Relaxed structures from a DFT study of Mg on Hf's site next to interstitial Cu in HfO2 (P21/c)

They can include metastable forms, forms that only their symmetry keeps from distorting, and reference structures, such as a clean host or a free molecule. Many lattices were held, and may come from another functional. Learned potentials proposed many of the starting structures, and made any amorphous part.

A supercell with the defect (1 Cu, 47 Hf, 1 Mg and 96 O atoms, charge +2, net moment 1 μB), relaxed in HSE06:
145
Lattice="-4.2489 10.3633 -5.2169 4.2489 10.3633 5.2169 11.0918 -5.1816 -5.2374" pbc="T T T"
Hf 7.728 5.442 -8.939
O 6.185 6.532 -7.945
Cu 3.943 7.759 -7.926
O 6.65 3.834 -7.728
O 6.728 9.117 -7.678
O 3.42 6.21 -7.108
O 8.506 11.27 -7.06
O 8.501 0.85 -7.022
O 8.486 6.076 -7.045
Hf 5.17 4.95 -6.766
Hf 5.186 10.219 -6.777
Hf 7.302 7.581 -6.351
Hf 7.326 2.353 -6.312
O 3.902 8.555 -6.267
Hf 1.949 7.562 -6.198
O 8.98 -1.708 -6.071
O 3.888 3.54 -6.022
O 9.022 3.46 -6.029
O -1.2 8.63 -6.006
O 9.02 8.662 -6.028
O 10.932 -3.947 -5.401
O 5.767 11.627 -5.355
O 5.74 1.257 -5.336
O 10.863 1.301 -5.343
O 0.545 6.397 -5.284
O 5.724 6.436 -5.348
O 10.841 6.447 -5.332
O 0.634 11.599 -5.336
O 10.846 11.624 -5.342
O 6.235 3.919 -5.13
O 1.077 9.084 -5.082
O 6.13 9.112 -5.122
O 2.916 6.898 -4.479
O 2.941 12.055 -4.451
Mg 10.05 -2.46 -4.365
O 8.077 1.663 -4.434
O 8.025 6.916 -4.437
O -2.161 12.1 -4.423
O 8.056 12.086 -4.432
Hf 4.649 2.828 -4.152
Hf 9.783 2.813 -4.158
Hf 9.742 7.99 -4.162
Hf 4.629 13.148 -4.157
Hf 4.669 7.939 -4.134
Hf -0.53 8.003 -4.086
Hf -0.45 13.175 -4.134
Hf 9.773 13.171 -4.149
Hf 6.839 0.238 -3.711
Hf 11.995 0.189 -3.728
Hf 1.765 5.374 -3.683
Hf 6.882 5.399 -3.71
Hf 11.988 5.405 -3.695
Hf 1.756 10.58 -3.682
Hf 6.872 10.585 -3.706
Hf 11.978 10.558 -3.691
Hf 6.813 15.67 -3.718
O 8.595 -1.017 -3.477
O 3.48 9.466 -3.483
O 3.482 4.321 -3.416
O 8.586 4.303 -3.428
O -1.663 9.504 -3.394
O 8.576 9.497 -3.418
O 3.471 14.652 -3.413
O 8.569 14.683 -3.402
O 5.314 1.33 -2.738
O 10.413 1.332 -2.747
O 0.193 6.519 -2.705
O 5.305 6.524 -2.741
O 10.403 6.51 -2.715
O 0.195 11.7 -2.714
O 5.312 11.706 -2.744
O 10.436 11.685 -2.726
O 5.294 16.862 -2.682
O 5.761 -1.351 -2.486
O 5.783 3.843 -2.514
O 10.9 3.849 -2.507
O 0.695 3.859 -2.539
O 0.656 9.035 -2.487
O 5.783 9.022 -2.511
O 10.868 9.009 -2.495
O 0.676 14.213 -2.491
O 5.794 14.228 -2.509
O 7.643 0.835 -1.854
O 2.508 0.88 -1.834
O 7.607 6.045 -1.82
O 2.51 6.067 -1.826
O 12.742 6.136 -1.768
O 2.518 11.243 -1.838
O 7.616 11.249 -1.825
O 2.493 16.414 -1.81
Hf 9.308 4.938 -1.552
Hf 4.231 10.151 -1.551
Hf 4.18 -0.199 -1.532
Hf -0.8 5.046 -1.541
Hf 4.229 4.964 -1.525
Hf -0.906 10.163 -1.514
Hf 9.312 10.155 -1.54
Hf -0.894 15.338 -1.526
Hf 4.171 15.298 -1.531
Hf 1.352 2.398 -1.1
Hf 6.439 2.355 -1.103
Hf 11.595 2.386 -1.105
Hf 11.438 7.544 -1.106
Hf 1.353 7.583 -1.069
Hf 6.439 7.557 -1.085
Hf 1.31 12.729 -1.078
Hf 6.447 12.751 -1.088
Hf 1.312 17.918 -1.081
O 8.155 3.433 -0.826
O 3.078 3.459 -0.814
O 13.264 3.509 -0.789
O 8.17 8.631 -0.802
O 3.054 8.669 -0.804
O 3.016 13.826 -0.78
O 4.88 6.437 -0.119
O 9.995 6.405 -0.097
O 4.884 11.617 -0.139
O 0.295 3.984 0.017
O 5.375 3.914 0.103
O 10.447 3.908 0.094
O 0.242 9.132 0.127
O 5.361 9.107 0.102
O 10.47 9.094 0.118
O 0.238 14.287 0.129
O 5.347 14.283 0.089
O 0.241 19.464 0.123
O 2.081 6.913 0.795
O 7.187 6.889 0.796
O 2.076 12.058 0.792
O 7.194 12.091 0.777
O 2.055 17.239 0.822
O 12.285 6.949 0.899
Hf 3.784 8 1.089
Hf 8.869 7.986 1.091
Hf 3.789 13.153 1.075
Hf 5.993 5.392 1.521
Hf 6.002 10.586 1.502
O 2.635 4.322 1.798
O 2.601 9.502 1.837
O 7.722 9.496 1.797
O 2.587 14.604 1.893
O 4.448 6.528 2.494
O 4.453 11.707 2.469
O 4.926 9.039 2.723
Hf 3.381 10.162 3.703
